Simulation summary

r2SCAN run on K2O4SiZn in #82 finished: ε_elec from r2SCAN = 2.73
r2SCAN run on RbLuW2O8 in P-3m1 finished: ε_elec from r2SCAN = 2.77
r2SCAN run on LiO5PTi in #39 finished: ε_elec from r2SCAN = 3.27
r2SCAN run on Ca3O8P2 in #166 finished: ε_elec from r2SCAN = 3.03